A (100)-oriented surface of CrRb2Cl4 in No. 139 (5.0 Å thick film) was studied in HSE12s, where its electron affinity equals 2.35 eV.
Ag4YLa5 in No. 123 was studied in optB88-vdW, where its density of states within about 0.2 eV of the Fermi level equals 1.343 states/eV per atom.
Al2CoTeO8 in No. 65 was studied in DFT (PBEsol) (remark: without LO-TO splitting), where its highest zone-center phonon frequency equals 806 cm-1.
Measurements on undoped Bi2SrO6 (P-31m) find an optical gap of 1.93 eV (diffuse reflectance). Within DFT (PBEsol), substitutional ruthenium on the bismuth site in Bi2SrO6 in No. 162 (1/6 substitution) (remark: doubtful) is found to have a calculated widest gap near the Fermi level of 0.592 eV.
A neutral vacant palladium site (site 2 of 2) in ZnPd4Sc5 in No. 123 (40-atom simulation cell) was studied in SOGGA, where its density of states within about 0.4 eV of the Fermi level equals 0.793 states/eV per atom.
Within MS-B86bl, neutral antisite iridium on the cobalt sublattice in CoIrScB2 in No. 119 (25-atom simulation cell) is found to have a density of states within about 0.4 eV of the Fermi level of 0.448 states/eV per atom.
GaAl3Sb2As2 in No. 38 was studied in DFT (PBEsol) (remark: doubtful: two programs disagree under PBEsol), where its elastic Debye temperature equals 241.4 K.
Ni3Mn2 in No. 12 was studied in PBEsol+DMFT, where its largest lasting moment of a d shell in the paramagnet equals 0.686 μB, its largest instantaneous moment of a d shell equals 2.176 μB and its mass enhancement of the quasiparticles equals 1.861.